Calculated properties

With HSE06 hybrid DFT, we obtain for an O atom (bonded to 3 Al at 1.77 to 1.98 Å; 2.1 Å from the defect's centre; 4.7 Å into the amorphous Al2O3 from the interface) at an O vacancy (charge +2; 4.3 Å into the amorphous Al2O3 from the interface) in a stack of non-crystalline Al2O3 layer over a non-crystalline InGaZnO4 underlayer (remark: one small model of the interface; includes a wider rearrangement of the stack) an intrinsic-atomic-orbital (IAO) charge of O (ground state) of -0.89 e.
With r2SCAN on HSE06 geometries, we obtain for Se on Si's site next to Sn on Si's site in diamond cubic Si in Fd-3m (charge +1, spin 1/2, about C3v symmetry, nucleus: Si with 4 Si at 2.35 to 2.36 Å, 5.81 Å from the atom with the most spin, mean of 3 alike) (remark: probably depends on the cell's size; the isotropic part lacks core polarization) an isotropic ²⁹Si hyperfine coupling a of -14.1 MHz and an axial ²⁹Si hyperfine coupling b (A∥ = a + 2b) of -0.39 MHz.
With r2SCAN+rVV10, we obtain for the reaction O-ZnEt* + H2O → O-Zn(OH)* + C2H6 (co-reactant's ligand exchange; following O-H* + ZnEt2 → O-ZnEt* + C2H6; the grafted Zn is bonded to one O and one OH of the surface) on hydroxylated HfO2 (monoclinic) (-111), 2.3 terminal + 2.3 bridging OH/nm^2 (periodic surface cell, 1.31 nm²) a Bader charge of the reacting Zn atom at the transition state of 1.24 e, a Bader charge of the reacting C atom at the transition state of -0.38 e, a Bader charge of the reacting O atom at the transition state of -1.24 e and a Bader charge of the reacting H atom at the transition state of 0.43 e.
Calculations on antipolar orthorhombic (Pbca) Hf0.5Zr0.5O2 with Eu on 18.8% of the cation sites and compensating vacancies on 4.69% of the O sites (stress-free, one quasi-random Hf13Zr13Eu6O61 cell) with r2SCAN+rVV10 (remark: not checked against measurements; the antipolar phase is strongly distorted; a more distorted form of the stress-free antipolar phase is lower) yield a shortest edge of the pseudocubic cell of 5.117 Å, a middle edge of the pseudocubic cell of 5.157 Å and a longest edge of the pseudocubic cell of 5.242 Å.
Calculations on the etch reaction HfF4(s) + 3 Hdmae(g) → HfF(dmae)3(g) + 3 HF(g) (dmae = 2-dimethylaminoethoxide) of bulk crystalline HfF4 in C2/c with RPBE//r2SCAN+rVV10 (remark: only r2SCAN+rVV10 has a lab check's verdict) yield an overall reaction energy per atom removed of 2.10 eV.
With ωB97X-D3(BJ), we obtain for the gas-phase ligand exchange SiBr4 + Al(N(CH3)2)3 → SiBr3N(CH3)2 + Al(N(CH3)2)2Br a Si-N distance (new bond in the first product) of 1.69 Å, a Si-N Mayer bond order (new bond in the first product) of 1.29, a Hirshfeld charge on the Si in the first product of 0.32 e, a Al-Br distance (new bond in the second product) of 2.26 Å, a Al-Br Mayer bond order (new bond in the second product) of 1.12 and a Hirshfeld charge on the Al in the second product of 0.54 e.
Calculations on the tungsten interstitial in boron nitride in F-43m, cubic (neutral defects at 1e20 cm⁻³) with HSE06 (partly with r2SCAN force constants) + T-matrix and Boltzmann transport (remark: the same calculation in r2SCAN missed its lab check; from a small supercell, whose images affect the defect strongly) yield a mean phonon-defect scattering rate (3 THz) of 13 ns⁻¹, a mean phonon-defect scattering rate (4 THz) of 110 ns⁻¹, a mean phonon-defect scattering rate (6 THz) of 730 ns⁻¹, a mean phonon-defect scattering rate (8 THz) of 380 ns⁻¹, a mean phonon-defect scattering rate (12 THz) of 360 ns⁻¹ and a mean phonon-defect scattering rate (16 THz) of 290 ns⁻¹.
With r2SCAN with HSE06 band edges, we obtain for rhodium replacing yttrium in YAG (YAG) a zero phonon line (electron capture at charge 0) of 3.18 eV, a relaxation energy (electron capture at charge 0) of 1.29 eV, a mean phonon energy (electron capture at charge 0) of 65 meV, a lower bound on the Huang Rhys factor (electron capture at charge 0) of 19.9, a classical barrier to nonradiative capture (electron capture at charge 0) of 0.69 eV and an emission width at 300 K (electron capture at charge 0) of 0.74 eV.
Calculations on gaseous ZnMe(SiMe3) (name: methyl(trimethylsilyl)zinc) with G0W0@ωB97X-D3(BJ)//ωB97X-D3(BJ) yield a binding energy of occupied level 1 (counted from the highest, with levels of like energy grouped) of 8.4 eV.
Calculations on an ordered monolayer of the phosphonic acid C11H26NO3P (R-PO(OH)2 → RPO3H* + ½ H2, R = 11-aminoundecyl) on clean aluminum (111) surface with optB88-vdW on rev-vdW-DF2 geometries (remark: not checked against measurements; a thicker slab binds a little more weakly; a small difference, which magnifies errors) yield a reaction energy per added molecule (on going from 3.63 to 4.15 per nm², negative if favourable) of -4.0 eV and a reaction energy per added molecule (on going from 4.15 to 4.84 per nm², negative if favourable) of -3.6 eV.
Calculations on the reactant complex of the gas-phase ligand exchange Cu(acac)2 + BCl3 → Cu(acac)Cl + BCl2OC(CH3)(CHC(CH3)(O)) (doublet; acac: acetylacetonate) with PBE0-D3(BJ)//ωB97X-D3(BJ) (remark: not checked against measurements) yield an enthalpy at 298 K relative to the separated reactants of -66.2 kJ/mol.
With harmonic transition-state theory on RPBE//rev-vdW-DF2, we obtain for the reaction Ti(N(CH3)2)2Cl2* → Ti(CH3NCH2)(N(CH3)2)Cl2* + H* on Al-terminated Al3Ti(110) precovered with 2.9 CH3CH(CH2)CH3 per nm² (cell cross-section 1.4 nm^2) (remark: the layer rearranges into a higher form than its reference, and a lower one may exist; the search may have missed a lower arrangement of the layer; may be too fast, as any rise to the separated fragments isn't counted) a log10 of the reaction probability per collision from the gas (300 °C, if the layer doesn't block it) of -42.4.